crystal	space group	case	theory	remark	result
silver tin antimonide (AgSnSb)	F-43m	(110)-oriented surface, 7.1 Å thin film	DFT-r2SCAN	-	valence band maximum below the vacuum level 4.35 eV
Fe2Pd3Ni7 intermetallic	Cmmm	-	DFT-HSE06	-	electronic DOS in a window of about ±0.4 eV centered on the Fermi energy 0.263 states/eV per atom; spin polarization ratio near the Fermi energy -19.42 %; maximum site-projected spin moment 3.593 Bohr magnetons
strontium gold tin selenide (SrAu2SnSe4)	I222	-	DFT-HSE06	-	calculated band-gap energy 1.06 eV
ordered ZnSe0.5Te0.5	P3m1	antimony substituting for tellurium (Sb_Te) (site 3 of 4), substitution level 1/12	r²SCAN+rVV10	-	substitution energy E_sub 1.52 eV
Ba3Ag5 intermetallic	-	thin film exposing the (110) face, thickness ≈ 9 Å, Sr substituted for the outermost Ba	DFT-PBEsol	-	vacuum work function 2.91 eV
NbWAl6 intermetallic	C2/m	-	PET-OMat-S (machine-learned potential)	-	formation energy per atom -0.28 eV atom⁻¹
ScFe2SnO6	R3	Sb substituting for Sn, 1 in 4	HSE03	-	maximum site-projected spin moment 4.105 Bohr magnetons
CaPbTi2O6	P4mm	neutral Ca-on-Ti antisite (site 2 of 2), 40-atom cell	r²SCAN+rVV10	doubtful	net spin magnetic moment per cell 0.386 Bohr magnetons; maximum site-projected spin moment 0.070 Bohr magnetons
niobium chromium sulfide (NbCrS5)	P2_1/m	ultrathin sheet, 2 layers thick	rVV10	-	vacuum work function 5.08 eV
scandium indium selenide (ScInSe2)	R3m	(11-20)-oriented surface, 7.6 Å thin film	HISS+SOC	-	calculated band-gap energy 1.35 eV
lanthanum indium oxide (La4In2O)	I4/mmm	(100)-oriented surface, 9.8 Å thin film	DFT-HSE06	doubtful: it includes the strain energy of another functional's geometry	surface energy 0.86 J/m2
Nb5Co4Ru2Pt intermetallic	Imm2	-	DFT-PBEsol	-	cell volume per atom 14.1 Å^3/atom
HfTaNb intermetallic	P4/nmm	-	DFT-PBEsol	-	cell volume per atom 18.8 Å^3/atom
zirconium tin selenide (ZrSn2Se6)	R-3	ultrathin sheet, 3 layers thick	r²SCAN+D3(BJ)	-	cleavage energy Ecl 0.32 J/m2
calcium palladium aluminum silicide (CaPdAlSi2)	I-4m2	-	MACE-MPA-0 (machine-learned potential)	-	cell volume per atom 17.6 Å^3/atom
Y3CBi	P4/mbm	-	DFT (LDA)	-	electronic DOS in a window of about ±0.2 eV centered on the Fermi energy 0.670 states/eV per atom
Ag2InSe2S(010) surface	Cc	6.2 Å thin film	DFT-HSE06	-	calculated band-gap energy 0.00 eV
LaRh2Si2N(100) surface	I4/mmm	8.0 Å thin film	r²SCAN+SOC	-	vacuum work function 3.97 eV
rubidium silver cadmium selenide (RbAgCdSe2)	I-4m2	-	DFT-HSE06	-	calculated band-gap energy 1.57 eV
YCu4Ga intermetallic	Cmmm	indium substituting for gallium (In_Ga), substitution level 1/6	DFT-r2SCAN	-	electronic DOS in a window of about ±0.4 eV centered on the Fermi energy 0.461 states/eV per atom
Ti5Pd	P2/m	-	DFT-r2SCAN	-	electronic DOS in a window of about ±0.4 eV centered on the Fermi energy 1.336 states/eV per atom; Hill-averaged shear modulus GH 37.74 GPa; Young's modulus (Voigt–Reuss–Hill average) 103.2 GPa; isotropic Poisson ratio (VRH) 0.367; longitudinal sound velocity vl (polycrystalline) 5.562 km s⁻¹; aggregate shear-wave velocity VS 2.548 km s⁻¹
Ta6Ru7 intermetallic	R-3m	neutral vacant tantalum site (Va_Ta) (16-fold site), supercell of 52 atoms	DFT-PBEsol	-	electronic DOS in a window of about ±0.4 eV centered on the Fermi energy 1.095 states/eV per atom
4Ha-NbSe2	-	tellurium substituting for selenium (Te_Se) (site 3 of 4), substitution level 1/24	r²SCAN-L	doubtful: it includes the strain energy of another functional's geometry	substitution energy E_sub 0.72 eV
Zr3SiO	Cmcm	lead substituting for zirconium (Pb_Zr) (site 2 of 2), 8.33% Pb-doped	DFT-r2SCAN	-	unit-cell parameter a 3.600 Å; cell parameter along the b axis 11.05 Å; c-axis lattice parameter 8.485 Å; mean dopant–neighbour distance over the 2 closest atoms 2.780 Å; relative variation of the volume per atom 2.359 %
Ca2W2N5	C2/m	-	vdW-DF3-opt2	doubtful: it includes the strain energy of another functional's geometry	formation energy per atom -0.94 eV atom⁻¹
vanadium molybdenum selenide (V2MoSe6)	P-1	tantalum substituting for molybdenum (Ta_Mo), substitution level 1/4	r²SCAN+D3(BJ)	-	substitution energy E_sub -0.83 eV
Sr2CN2F2	P-3m1	sulfur substituting for fluorine (S_F), substitution level 1/8	DFT-HSE06	-	calculated largest energy gap near the Fermi level 3.642 eV; calculated HOMO-LUMO gap 0.764 eV; net spin magnetic moment per cell 1 Bohr magnetons; maximum site-projected spin moment 0.425 Bohr magnetons
MgZn2CdSSeTe2	P1	-	MN15	-	calculated band-gap energy 3.24 eV
Hf2FeCu intermetallic	Fm-3m	(110)-oriented surface, 6.7 Å thin film	DFT-HSE06	doubtful: it includes the strain energy of another functional's geometry	surface energy 1.91 J/m2
Cu2HgGeS3Te(010) surface	Cm	11.9 Å thin film	rev-vdW-DF2	doubtful: it includes the strain energy of another functional's geometry	surface energy 0.49 J/m2
MgZn5S4Se2	P3m1	I substituting for Se (next to 3 Mg and 1 Zn), 1 in 6	DFT (LDA)	-	calculated largest energy gap near the Fermi level 1.116 eV; calculated HOMO-LUMO gap 0.000 eV
Mg3ZnCd2Se3Te3	Cm	-	PET-MAD-S 1.6 (machine-learned potential)	-	formation energy per atom -0.98 eV atom⁻¹